First-principles data

Experiment gives Ga2O3 (β, C2/m) a smallest direct gap of 4.9 eV (ARPES). Within DFT (PBEsol), delta-Ga₂O₃ is found to have a computed smallest valence-to-conduction band gap at the same k-point of 2.553 eV.
Within DFT (r2SCAN), SnRu₆Cr (space group P4/mmm, tetragonal) is found to have a formation energy from the elements of 0.2 eV atom⁻¹.